Mg2HgS3 (space group Fdd2) was studied in r2SCAN meta-GGA, where its bulk modulus equals 59 GPa.